Task: estimate the r2SCAN result for Zr$_{6}$Ga$_{2}$B (zirconium gallium boride) (P-62m).
Answer: shear modulus 58.0 GPa, Young's modulus (Y) 149 GPa, Poisson's ratio 0.28, crystallographic density D$_{x}$ 6.64 g/cm3, bulk modulus −V(∂P/∂V) 113 GPa and universal anisotropy index A^U 0.23

Q: What does r2SCAN+rVV10 give for C8H12CdCl2N6O6 (P-1)?
A: The stiffness matrix element C$_{44}$ is 11.4 GPa, the stiffness matrix element C$_{55}$ is 7.6 GPa, the stiffness matrix element C$_{66}$ is 6.1 GPa, the stiffness matrix element C$_{14}$ is -1.1 GPa, the stiffness matrix element C$_{15}$ is 0.0 GPa and the stiffness matrix element C$_{16}$ is 2.1 GPa.

Task: estimate the r2SCAN result for Zr$_{3}$CSbN (P-3m1).
Answer: volume-normalised absorption cross-section of a small spherical particle in water over 400–700 nm 21 μm²/μm³ and volume-normalised absorption cross-section of a small spherical particle in water over 700–1350 nm 4.5 μm²/μm³

Task: estimate the r2SCAN+rVV10 shifted to the HSE06 gap result for CrTe$_{2}$I (C2/m).
Answer: index of refraction at 589 nm along a principal axis tilted 44° from a 3.02, refractive index (589 nm, 33° from c) 3.40 and refractive index along the b axis at 589 nm 4.08